Calculated properties

DFT (r2SCAN) gives CsK3Na8 (No. 156) a principal component of the electric field gradient at the cesium site of -0.59 ×10²¹ V/m², a (Vxx − Vyy)/Vzz at the Cs site of 0.00, a Cs quadrupolar coupling constant CQ (absolute value) of 0.049 MHz and a Cs NQR frequency ν_NQR (highest line) of 0.010 MHz. DFT (r2SCAN) predicts that CaLi2O6Os (No. 14) has a principal component of the electric field gradient at the lithium site of -0.096 ×10²¹ V/m², a (Vxx − Vyy)/Vzz at the Li site of 0.41, a Li quadrupolar coupling constant CQ (absolute value) of 0.093 MHz, a Li NQR frequency ν_NQR (highest line) of 0.048 MHz, a principal component of the electric field gradient at the calcium site of 3.94 ×10²¹ V/m² and a (Vxx − Vyy)/Vzz at the Ca site of 0.85. DFT (r2SCAN) gives Ir6ScY5 (No. 65) a principal component of the electric field gradient at the scandium site of -0.87 ×10²¹ V/m², a (Vxx − Vyy)/Vzz at the Sc site of 0.23, a Sc quadrupolar coupling constant CQ (absolute value) of 4.64 MHz and a Sc NQR frequency ν_NQR (highest line) of 0.990 MHz. r2SCAN+rVV10 predicts that K3Te6U2V (No. 12) has a principal component of the electric field gradient at the vanadium site of -1.37 ×10²¹ V/m², a (Vxx − Vyy)/Vzz at the V site of 0.48, a V quadrupolar coupling constant CQ (absolute value) of 1.72 MHz and a V NQR frequency ν_NQR (highest line) of 0.360 MHz. DFT (r2SCAN) predicts that RuTaTiW (No. 99) has a principal component of the electric field gradient at the titanium site of 0.02 ×10²¹ V/m², a principal component of the electric field gradient at the tungsten site of 16.3 ×10²¹ V/m², a (Vxx − Vyy)/Vzz at the W site of 0.00, a principal component of the electric field gradient at the ruthenium site of -5.06 ×10²¹ V/m², a (Vxx − Vyy)/Vzz at the Ru site of 0.00 and a Ru quadrupolar coupling constant CQ (absolute value) of 56.2 MHz. DFT (r2SCAN) predicts that CaSn (No. 63) has a principal component of the electric field gradient at the tin site of -17.2 ×10²¹ V/m² and a (Vxx − Vyy)/Vzz at the Sn site of 0.59. DFT (r2SCAN) gives In5La6Zn (No. 65) a principal component of the electric field gradient at the zinc site of 0.55 ×10²¹ V/m², a (Vxx − Vyy)/Vzz at the Zn site of 0.24, a Zn quadrupolar coupling constant CQ (absolute value) of 1.61 MHz and a Zn NQR frequency ν_NQR (highest line) of 0.478 MHz. r2SCAN+rVV10 gives As2BaPt (No. 8) a principal component of the electric field gradient at the barium site of 13.5 ×10²¹ V/m², a (Vxx − Vyy)/Vzz at the Ba site of 0.44, a Ba quadrupolar coupling constant CQ (absolute value) of 77.1 MHz and a Ba NQR frequency ν_NQR (highest line) of 39.8 MHz. DFT (r2SCAN) gives As2NbRuSr (No. 119) a principal component of the electric field gradient at the strontium site of -3.61 ×10²¹ V/m², a (Vxx − Vyy)/Vzz at the Sr site of 0.00, a Sr quadrupolar coupling constant CQ (absolute value) of 26.6 MHz, a Sr NQR frequency ν_NQR (highest line) of 4.43 MHz, a principal component of the electric field gradient at the niobium site of 8.28 ×10²¹ V/m² and a (Vxx − Vyy)/Vzz at the Nb site of 0.00. DFT (r2SCAN) predicts that MgRh2SnO6 (R3) has a principal component of the electric field gradient at the magnesium site of 0.66 ×10²¹ V/m², a (Vxx − Vyy)/Vzz at the Mg site of 0.00, a Mg quadrupolar coupling constant CQ (absolute value) of 3.16 MHz, a Mg NQR frequency ν_NQR (highest line) of 0.948 MHz, a principal component of the electric field gradient at the tin site of 5.22 ×10²¹ V/m² and a (Vxx − Vyy)/Vzz at the Sn site of 0.00. r2SCAN+rVV10 predicts that C3H8NNaO6S (No. 14) has a principal component of the electric field gradient at the sodium site of -0.33 ×10²¹ V/m², a (Vxx − Vyy)/Vzz at the Na site of 0.67, a Na quadrupolar coupling constant CQ (absolute value) of 0.833 MHz, a Na NQR frequency ν_NQR (highest line) of 0.446 MHz, a principal component of the electric field gradient at the nitrogen site of 2.93 ×10²¹ V/m² and a (Vxx − Vyy)/Vzz at the N site of 0.47. DFT (r2SCAN) gives O6PdRbTe (No. 149) a principal component of the electric field gradient at the rubidium site of -7.19 ×10²¹ V/m², a (Vxx − Vyy)/Vzz at the Rb site of 0.00, a Rb quadrupolar coupling constant CQ (absolute value) of 23.2 MHz, a Rb NQR frequency ν_NQR (highest line) of 11.6 MHz, a principal component of the electric field gradient at the tellurium site of 5.46 ×10²¹ V/m² and a (Vxx − Vyy)/Vzz at the Te site of 0.00. DFT (r2SCAN) gives Y2ZnGa3 (Pmm2) a principal component of the electric field gradient at the zinc site of 5.04 ×10²¹ V/m², a (Vxx − Vyy)/Vzz at the Zn site of 0.16, a Zn quadrupolar coupling constant CQ (absolute value) of 14.9 MHz and a Zn NQR frequency ν_NQR (highest line) of 4.44 MHz. DFT (r2SCAN) predicts that O5Pa2Se2Sr2 (No. 139) has a principal component of the electric field gradient at the strontium site of 4.32 ×10²¹ V/m², a (Vxx − Vyy)/Vzz at the Sr site of 0.00, a Sr quadrupolar coupling constant CQ (absolute value) of 31.9 MHz, a Sr NQR frequency ν_NQR (highest line) of 5.31 MHz, a principal component of the electric field gradient at the protactinium site of 22.2 ×10²¹ V/m² and a (Vxx − Vyy)/Vzz at the Pa site of 0.00. r2SCAN+rVV10 gives CsSe2Yb (No. 194) a principal component of the electric field gradient at the cesium site of -15.7 ×10²¹ V/m², a (Vxx − Vyy)/Vzz at the Cs site of 0.01, a Cs quadrupolar coupling constant CQ (absolute value) of 1.30 MHz, a Cs NQR frequency ν_NQR (highest line) of 0.279 MHz, a principal component of the electric field gradient at the selenium site of 2.67 ×10²¹ V/m² and a (Vxx − Vyy)/Vzz at the Se site of 0.08. DFT (r2SCAN) gives Ag2O2Zn (No. 96) a principal component of the electric field gradient at the silver site of -15.9 ×10²¹ V/m², a (Vxx − Vyy)/Vzz at the Ag site of 0.25, a principal component of the electric field gradient at the zinc site of -3.76 ×10²¹ V/m², a (Vxx − Vyy)/Vzz at the Zn site of 0.31, a Zn quadrupolar coupling constant CQ (absolute value) of 11.1 MHz and a Zn NQR frequency ν_NQR (highest line) of 3.27 MHz. r2SCAN+rVV10 predicts that MnSbTe3 (No. 62) has a principal component of the electric field gradient at the manganese site of -1.27 ×10²¹ V/m², a (Vxx − Vyy)/Vzz at the Mn site of 0.62, a Mn quadrupolar coupling constant CQ (absolute value) of 10.1 MHz, a Mn NQR frequency ν_NQR (highest line) of 2.85 MHz, a principal component of the electric field gradient at the antimony site of -11.4 ×10²¹ V/m² and a (Vxx − Vyy)/Vzz at the Sb site of 0.40. DFT (r2SCAN) gives Ge2In3RhSc2Y (No. 38) a principal component of the electric field gradient at the rhodium site of 3.02 ×10²¹ V/m², a (Vxx − Vyy)/Vzz at the Rh site of 0.42, a principal component of the electric field gradient at the germanium site of -7.89 ×10²¹ V/m², a (Vxx − Vyy)/Vzz at the Ge site of 0.29, a Ge quadrupolar coupling constant CQ (absolute value) of 37.4 MHz and a Ge NQR frequency ν_NQR (highest line) of 6.19 MHz. r2SCAN+rVV10 gives Ca2SnBi5 (Cmmm) a principal component of the electric field gradient at the calcium site of -0.09 ×10²¹ V/m², a (Vxx − Vyy)/Vzz at the Ca site of 0.02, a Ca quadrupolar coupling constant CQ (absolute value) of 0.087 MHz, a Ca NQR frequency ν_NQR (highest line) of 0.019 MHz, a principal component of the electric field gradient at the tin site of 10.9 ×10²¹ V/m² and a (Vxx − Vyy)/Vzz at the Sn site of 0.04. DFT (r2SCAN) gives Ag2Pd9Y (No. 123) a principal component of the electric field gradient at the yttrium site of -0.65 ×10²¹ V/m², a (Vxx − Vyy)/Vzz at the Y site of 0.00, a principal component of the electric field gradient at the silver site of 0.07 ×10²¹ V/m² and a (Vxx − Vyy)/Vzz at the Ag site of 0.00. r2SCAN+rVV10 gives BaCuSb (P63/mmc) a principal component of the electric field gradient at the barium site of -4.14 ×10²¹ V/m², a (Vxx − Vyy)/Vzz at the Ba site of 0.00, a Ba quadrupolar coupling constant CQ (absolute value) of 23.6 MHz, a Ba NQR frequency ν_NQR (highest line) of 11.8 MHz, a principal component of the electric field gradient at the copper site of 9.07 ×10²¹ V/m² and a (Vxx − Vyy)/Vzz at the Cu site of 0.00. DFT (r2SCAN) predicts that CaGaRh3Si (No. 187) has a principal component of the electric field gradient at the calcium site of 1.54 ×10²¹ V/m², a (Vxx − Vyy)/Vzz at the Ca site of 0.00, a Ca quadrupolar coupling constant CQ (absolute value) of 1.52 MHz, a Ca NQR frequency ν_NQR (highest line) of 0.326 MHz, a principal component of the electric field gradient at the rhodium site of 8.48 ×10²¹ V/m² and a (Vxx − Vyy)/Vzz at the Rh site of 0.34. r2SCAN+U predicts that O7P2RbTi (No. 14) has a principal component of the electric field gradient at the rubidium site of -3.55 ×10²¹ V/m², a (Vxx − Vyy)/Vzz at the Rb site of 0.50, a Rb quadrupolar coupling constant CQ (absolute value) of 11.5 MHz, a Rb NQR frequency ν_NQR (highest line) of 5.97 MHz, a principal component of the electric field gradient at the titanium site of 6.30 ×10²¹ V/m² and a (Vxx − Vyy)/Vzz at the Ti site of 0.12. DFT (r2SCAN) gives GaGePt2Y (No. 129) a principal component of the electric field gradient at the yttrium site of 3.85 ×10²¹ V/m², a (Vxx − Vyy)/Vzz at the Y site of 0.00, a principal component of the electric field gradient at the gallium site of -2.03 ×10²¹ V/m², a (Vxx − Vyy)/Vzz at the Ga site of 0.00, a Ga quadrupolar coupling constant CQ (absolute value) of 8.39 MHz and a Ga NQR frequency ν_NQR (highest line) of 4.20 MHz.